Q: What does DFT-r2SCAN give for interstitial Zn in Fe5B2 (Cmmm) (remark: with one B atom pushed out of its site)?
A: The insertion voltage V$_{ins}$ (one Zn atom added) is -2.09 V and the relaxation volume Ω$_{rel}$ of an interstitial zinc atom is 16.9 Å3.

Task: estimate the DFT-r2SCAN result for a Zn$_{i}$ center in fluorite-type CoSi$_2$ (remark: with one Co atom pushed out of its site).
Answer: insertion voltage V$_{ins}$ (one Zn atom added) -0.81 V and relaxation volume Ω$_{rel}$ of an interstitial zinc atom 11.8 Å3

Q: What does DFT-r2SCAN give for a Zn$_{i}$ center in Fe$_9$Co$_7$ (Pm$\bar{3}$m, cubic)?
A: The insertion voltage V$_{ins}$ (one Zn atom added) is -3.12 V, the relaxation volume Ω$_{rel}$ of an interstitial zinc atom is 21.6 Å3 and the total magnetic moment of the cell with one extra Zn atom relative to the pristine cell is -1.29 Bohr magnetons.

Task: estimate the DFT-r2SCAN result for a Zn$_{i}$ center in Ba$_2$Pd$_3$In$_5$ (Ibam, orthorhombic).
Answer: insertion voltage V$_{ins}$ (one Zn atom added) -0.28 V, relaxation volume Ω$_{rel}$ of an interstitial zinc atom 15.3 Å3 and total magnetic moment of the cell with one extra Zn atom relative to the pristine cell 0.00 Bohr magnetons